Compound & Space group & System & Functional & Remark & Result \\
\hline
Fe$_{2}$Co$_{2}$Ni(100) surface & I4mm, No. 107 & 6.1 Å thick film & HSEsol & doubtful: the run may have ended in a false, metastable or unconverged electronic or spin state & density of states within about 0.2 eV of the Fermi level 0.277 states/eV per atom; spin polarisation near the Fermi level -29.34 %; largest spin moment on one atom 3.261 μB \\
NbW$_{3}$(110) surface & Fm-3m, No. 225 & 4.5 Å thick film & HSE06 & - & density of states within about 0.2 eV of the Fermi level 0.701 states/eV per atom \\
Sr$_{2}$P(11-20) surface & R-3m, No. 166 & 4.5 Å thick film & vdW-DF & - & density of states within about 0.2 eV of the Fermi level 0.537 states/eV per atom \\
Zr$_{3}$Co$_{2}$Cu$_{3}$(10-10) surface & P-62m, No. 189 & 11.3 Å thick film & r2SCAN & - & density of states within about 0.2 eV of the Fermi level 0.740 states/eV per atom \\
LaNiAu$_{2}$(001) surface & Cmcm, No. 63 & 15.0 Å thick film & r2SCAN+rVV10 & - & density of states within about 0.2 eV of the Fermi level 0.456 states/eV per atom \\
Pd3Au2Al & Cmmm & (010) surface, 6.2 Å film & PBEsol & - & density of states within about 0.2 eV of the Fermi level 0.319 states/eV per atom \\
TaIr$_{2}$Ga(100) surface & I4/mmm, No. 139 & 8.0 Å thick film & rMS-RPBEl & doubtful & density of states within about 0.2 eV of the Fermi level 0.632 states/eV per atom \\
CrCo$_{3}$ & I4/mmm, No. 139 & - & PBEsol & doubtful & density of states within about 0.2 eV of the Fermi level 1.230 states/eV per atom; mean Fermi velocity 2.444 10⁵ m/s; spin polarisation near the Fermi level -21.42 %; shear modulus (Hill average) 149.8 GPa; Young's modulus (Hill average) 370.2 GPa; elastic constant C11 360.2 GPa \\
VW$_{2}$GeSi$_{5}$(110) surface & I4mm, No. 107 & 4.5 Å thick film & r2SCAN+SOC & - & density of states within about 0.2 eV of the Fermi level 0.546 states/eV per atom \\
In$_{3}$Ga$_{2}$Sn$_{2}$(100) surface & C2/m, No. 12 & 10.2 Å thick film & PBEsol & - & density of states within about 0.2 eV of the Fermi level 0.439 states/eV per atom \\
Zr$_{3}$RuRh$_{2}$(10-10) surface & P-3m1, No. 164 & 8.0 Å thick film & HSE06 & - & density of states within about 0.2 eV of the Fermi level 0.566 states/eV per atom \\
Zr$_{2}$IrZn(010) surface & P2$_{1}$/m, No. 11 & 6.5 Å thick film & PBEsol & - & density of states within about 0.2 eV of the Fermi level 0.786 states/eV per atom \\
PtNi$_{2}$Si$_{3}$(11-20) surface & R3m, No. 160 & 3.7 Å thick film & HSE12 & - & density of states within about 0.2 eV of the Fermi level 0.409 states/eV per atom \\
PdAu$_{2}$(11-20) surface & R-3m, No. 166 & 8.5 Å thick film & HSE06 & - & density of states within about 0.2 eV of the Fermi level 0.294 states/eV per atom \\
La$_{2}$CoSi & R3m, No. 160 & - & LDA & - & density of states within about 0.2 eV of the Fermi level 1.042 states/eV per atom; mean Fermi velocity 2.181 10⁵ m/s \\
ZrTaC2 & Pmmn & - & optB88-vdW & - & density of states within about 0.2 eV of the Fermi level 0.280 states/eV per atom \\